First-principles data

With hybrid DFT (HSE06), we obtain for zinc-site vanadium in wurtzite zinc oxide (charge +3) an on-site IFC of V (softest axis) of 45.8 eV/Å², an on-site IFC of V (intermediate axis) of 47.9 eV/Å² and an on-site force constant of V along the stiffest direction of 47.9 eV/Å².